reaction Ru(dmbd)* → Ru* + dmbd* on Ru(10-11), dmbd: 2,3-dimethylbutadiene
functional: RPBE//rev-vdW-DF2
remark: this method puts whole depositions too far uphill
reaction energy (each species adsorbed separately): -0.13 eV

SiSiSi* → Si2* + Si* on Mo(110)
functional: r2SCAN+rVV10//rev-vdW-DF2
remark: not checked against measurements
reaction energy (each species adsorbed separately): -0.20 eV

the reaction CH3NC(CH3)NC* → CH2NC(CH3)NC* + H* on Ir(111)
functional: rev-vdW-DF2
remark: not checked against measurements
reaction energy (each species adsorbed separately): -0.40 eV

hydroxylated monoclinic-phase HfO2 (-111), OH site density 2.3 per nm² terminal plus 2.3 per nm² bridging, reaction O-H* + SiMe2(NMe2)2 → O-SiMe2(NMe2)* + HNMe2 (first ligand exchange), slab model with a 1.31 nm² lateral cell
functional: HSE06-D3(BJ)//r2SCAN+rVV10
remark: not checked against measurements; other bonds change too
reaction energy (from the separated reactants to the separated products): -1.41 eV
reaction energy (from the separated reactants to the adsorbed products, before desorption): -1.84 eV
desorption energy of the gaseous product: 0.43 eV

pristine (100) surface of TiN, reaction [C2H5O]* + MoCl5 → Cl* + [C2H5O]MoCl4 at a full inhibitor layer of ethanol (bound by EtOH → C2H5O* + ½ H2; 6.7 per nm²), 1.78 nm² of surface per supercell
functional: optB88-vdW//r2SCAN+rVV10
remark: not checked against measurements; the separated products may be too high
reaction energy (from the separated reactants to the separated products): -0.48 eV

amorphous SiO2 with 4.1 OH/nm², reaction [C4H10O3P]* + Ru(dmbd)(CO)3 → [C4H10O3P]Ru(dmbd)(CO)2* + CO (Ru(dmbd)(CO)3 = tricarbonyl(2,3-dimethylbutadiene)ruthenium) at a full inhibitor layer of butylphosphonic acid (bound by BuPO3H2 + OH* → PC4H10O3* + H2O; 3.4 per nm²), less one molecule per cell,, 1.45 nm² of surface per supercell
functional: HSE06-D3(BJ)//r2SCAN+rVV10
remark: not checked against measurements; one patch of a glass that a learned potential made; the reference layer relaxed to a lower form; the slab has a lower form
reaction energy (from the separated reactants to the adsorbed products): 0.65 eV
reaction energy (from the separated reactants to the separated products): 0.87 eV

CH3CHC(O)CHCHCHC* → CH2CHC(O)CHCHCHC* + H* on Rh(111)
functional: r2SCAN+rVV10//rev-vdW-DF2
remark: not checked against measurements; the slab's lower magnetic state isn't used
reaction energy (each species adsorbed separately): -0.24 eV

elementary step CH3C* + * → CH3* + C* on W(110)
functional: optB88-vdW//rev-vdW-DF2
remark: not checked against measurements
reaction energy (each species adsorbed separately): 0.16 eV